Calculated properties

a mean-field microkinetic model on optB88-vdW//rev-vdW-DF2 (worse than guessing on published processes) run on thermal ALD of NbSi2 on Si-terminated NbSi2(10-12) from NbH3Cp2, then SiH2I2, doses: 10 Pa for 2 s then 100 Pa for 10 s, with 5 s purges (remark: this model missed its lab check; the model has no sink for the precursor's carbon, so any that stays limits growth; some by-products' volatility is assumed; saturation is unsure, as dense layers rebuild the surface; no growth of NbSi2; that may be false, as this functional puts deposition too far uphill) finished: net Nb growth per cycle at 100 °C = 0.00 atoms/nm², net Si growth per cycle at 100 °C = 0.00 atoms/nm²